DFT results

Within the study of doping limits (r2SCAN+rVV10, against HSE06's band edges), LuYS3 (Pnma) is found to have an n-type doping limit below the conduction band minimum of 0.31 eV. Within the study of doping limits (r2SCAN, against HSE06's band edges), α-Si3N4 (P31c, No. 159) is found to have an n-type doping limit below the conduction band minimum of 0.68 eV and a p-type doping limit above the VBM of -0.29 eV. HgCd4Te5 (R3m) was studied in the study of doping limits (r2SCAN+rVV10, against HSE06's band edges), where its n-type doping limit below the conduction band minimum equals -0.15 eV, its p-type doping limit above the VBM equals -0.22 eV and its doping limit (lesser of n-type and p-type) equals -0.22 eV. tetragonal AgZn2GaO4 (I-42m, No. 121) was studied in the study of doping limits (r2SCAN, against HSE06's band edges), where its n-type doping limit below the conduction band minimum equals -0.23 eV and its p-type doping limit above the VBM equals 1.27 eV. Within the study of doping limits (r2SCAN, against HSE06's band edges), orthorhombic Ag2O (Ibam, No. 72) is found to have an n-type doping limit below the conduction band minimum of -0.23 eV. Within the study of doping limits (r2SCAN, against HSE06's band edges), orthorhombic Pr2SeS2 (Pnma, No. 62) is found to have an n-type doping limit below the conduction band minimum of -1.63 eV and a p-type doping limit above the VBM of 0.06 eV. cubic ordered Hg0.25Cd0.75Se (P-43m, No. 215) was studied in the study of doping limits (r2SCAN+rVV10, against HSE06's band edges), where its n-type doping limit below the conduction band minimum equals -0.57 eV, its p-type doping limit above the VBM equals -0.09 eV and its max(n-type doping limit below CBM, p-type doping limit above VBM) equals -0.09 eV. Within the study of doping limits (r2SCAN, against HSE06's band edges), tetragonal Li2Ag2Zn2GeSiO8 (P-4, No. 81) is found to have an n-type doping limit below the conduction band minimum of 1.00 eV, a p-type doping limit above the VBM of 0.64 eV and a doping limit (lesser of n-type and p-type) of 0.64 eV. cubic Na7TlCl8 (Fm-3m, No. 225) was studied in the study of doping limits (r2SCAN+rVV10, against HSE06's band edges), where its n-type doping limit below the conduction band minimum equals 2.45 eV and its p-type doping limit above the VBM equals 0.22 eV. Within the study of doping limits (r2SCAN, against HSE06's band edges), tetragonal LaAlN2 (I-42d, No. 122) is found to have an n-type doping limit below the conduction band minimum of 1.34 eV. triclinic Ho2Zn(SO4)2(TeO3)2 (P-1, No. 2) was studied in the study of doping limits (r2SCAN, against HSE06's band edges), where its n-type doping limit below the conduction band minimum equals 2.01 eV. Within the study of doping limits (r2SCAN, against HSE06's band edges), rhombohedral LuAg4Sc3S8 (R3m, No. 160) is found to have an n-type doping limit below the conduction band minimum of 1.05 eV, a p-type doping limit above the VBM of 0.67 eV and a doping limit (lesser of n-type and p-type) of 0.67 eV. orthorhombic Cd2SiO4 (Fddd, No. 70) was studied in the study of doping limits (r2SCAN, against HSE06's band edges), where its n-type doping limit below the conduction band minimum equals -0.88 eV. Within the study of doping limits (r2SCAN, against HSE06's band edges), trigonal AgSbTeO6 (P-31c, No. 163) is found to have an n-type doping limit below the conduction band minimum of 0.06 eV and a p-type doping limit above the VBM of 0.75 eV. Within the study of doping limits (r2SCAN, against HSE06's band edges), beta-CuAlO2 is found to have an n-type doping limit below the conduction band minimum of 1.17 eV and a p-type doping limit above the VBM of -0.15 eV. monoclinic GeNb2Te4 (P21/c, No. 14) was studied in the study of doping limits (r2SCAN+rVV10, against HSE06's band edges), where its n-type doping limit below the conduction band minimum equals -0.69 eV. Within the study of doping limits (r2SCAN+rVV10, against HSE06's band edges), triclinic ordered BSe0.5S0.5 (P-1, No. 2) is found to have an n-type doping limit below the conduction band minimum of 0.20 eV and a p-type doping limit above the VBM of -1.35 eV. tetragonal AgZn2AlO4 (I-42m, No. 121) was studied in the study of doping limits (r2SCAN, against HSE06's band edges), where its n-type doping limit below the conduction band minimum equals 0.23 eV and its p-type doping limit above the VBM equals 0.91 eV. Within the study of doping limits (r2SCAN, against HSE06's band edges), rhombohedral In2(CN2)3 (R-3c, No. 167) is found to have an n-type doping limit below the conduction band minimum of -0.36 eV and a p-type doping limit above the VBM of 1.38 eV. Within the study of doping limits (r2SCAN+rVV10, against HSE06's band edges), LiCd2Al5Te10 (P1) is found to have an n-type doping limit below the conduction band minimum of 1.04 eV, a p-type doping limit above the VBM of 0.83 eV and a doping limit (lesser of n-type and p-type) of 0.83 eV. Within the study of doping limits (r2SCAN+rVV10, against HSE06's band edges), cubic K3SbSe3 (P213, No. 198) is found to have an n-type doping limit below the conduction band minimum of 0.48 eV. triclinic Sn4B2O11 (P-1, No. 2) was studied in the study of doping limits (r2SCAN, against HSE06's band edges), where its n-type doping limit below the conduction band minimum equals -1.77 eV and its p-type doping limit above the VBM equals 1.56 eV. Within the study of doping limits (r2SCAN, against HSE06's band edges), monoclinic TiSi3O8 (P2, No. 3) is found to have an n-type doping limit below the conduction band minimum of -0.20 eV. tetragonal Al4CON2 (I-42m, No. 121) was studied in the study of doping limits (r2SCAN, against HSE06's band edges), where its n-type doping limit below the conduction band minimum equals 0.01 eV and its p-type doping limit above the VBM equals 1.95 eV. monoclinic BeP2 (C2/c, No. 15) was studied in the study of doping limits (r2SCAN, against HSE06's band edges), where its n-type doping limit below the conduction band minimum equals -0.92 eV, its p-type doping limit above the VBM equals -0.67 eV and its doping limit (lesser of n-type and p-type) equals -0.92 eV. orthorhombic InGa2O3N (Ima2, No. 46) was studied in the study of doping limits (r2SCAN, against HSE06's band edges), where its n-type doping limit below the conduction band minimum equals -0.67 eV and its p-type doping limit above the VBM equals 2.43 eV. Bi2O3 (P-421c) was studied in the study of doping limits (r2SCAN, against HSE06's band edges), where its n-type doping limit below the conduction band minimum equals 0.00 eV. monoclinic Cu2Ga2TeSe3 (C2, No. 5) was studied in the study of doping limits (r2SCAN, against HSE06's band edges), where its n-type doping limit below the conduction band minimum equals 0.46 eV and its p-type doping limit above the VBM equals -0.19 eV. monoclinic Cd2Sn2Sb3As (C2, No. 5) was studied in the study of doping limits (r2SCAN+rVV10, against HSE06's band edges), where its n-type doping limit below the conduction band minimum equals -0.50 eV and its p-type doping limit above the VBM equals -0.15 eV. Within the study of doping limits (r2SCAN+rVV10, against HSE06's band edges), trigonal Ga2ZrSe2S2 (P3m1, No. 156) is found to have an n-type doping limit below the conduction band minimum of -0.87 eV. Within the study of doping limits (r2SCAN+rVV10, against HSE06's band edges), α-HfNI is found to have an n-type doping limit below the conduction band minimum of -0.83 eV. monoclinic Y4PoTe5 (Cm, No. 8) was studied in the study of doping limits (r2SCAN+rVV10, against HSE06's band edges), where its n-type doping limit below the conduction band minimum equals -0.82 eV and its p-type doping limit above the VBM equals 0.25 eV.